DFT results

1. PbPtTe in P2₁3: DFT (PBEsol) atomic volume 24.1 Å3/atom
2. Zr₃Pt₂CuIn₂Sb in Cm: r2SCAN meta-GGA atomic volume 21.1 Å3/atom
3. Hf₁₀Ge₆N in P3̄1m, treated as non-magnetic: r2SCAN meta-GGA atomic volume 19.2 Å3/atom
4. CdZnGa3As3Se2 in C2: r2SCAN+rVV10 atomic volume 23.6 Å3/atom
5. CuRh₂Se₂S₂ in F4̄3m: r2SCAN meta-GGA atomic volume 18.2 Å3/atom
6. Sr₄HfTi₃O₁₂ in I4₁/a: HSE06 hybrid DFT atomic volume 12.3 Å3/atom
7. IrOsSbTeS2 in P21, no spin: r2SCAN+rVV10 atomic volume 18.4 Å3/atom
8. SnGe2Si in R3m: r2SCAN meta-GGA atomic volume 24.9 Å3/atom